Calculated properties

According to LDA (VWN), rhombohedral PtRu [R-3m, #166] (+0.5% isotropic strain within the (0001) plane) has a density of states within about 0.2 eV of the Fermi level of 1.412 states/eV per atom and a mean Fermi velocity of 4.382 10⁵ m/s. At the DFT (PBEsol) level, orthorhombic CoCu3 [Cmme, #67] shows a density of states within about 0.2 eV of the Fermi level of 0.601 states/eV per atom, a spin polarisation near the Fermi level of -48.32 % and a largest spin moment on one atom of 1.679 μB.